Y4Se3SCl4 [Fmm2] by MACE-MPA-0+D3(BJ) (machine-learned potential) -> shear modulus (Hill average) 14.12 GPa, Young's modulus (Hill average) 36.03 GPa, highest zone-centre vibration of the computed cell 280.8 cm⁻¹, energy of mixing from YSCl and YSeCl in the Pmmn structure 2.793 meV/atom, Poisson's ratio (Hill average) 0.276
In2TeS4 [C2/m], -2.25% biaxial strain in the (001) plane by HSE06+D3 -> volume 27 Å³ per atom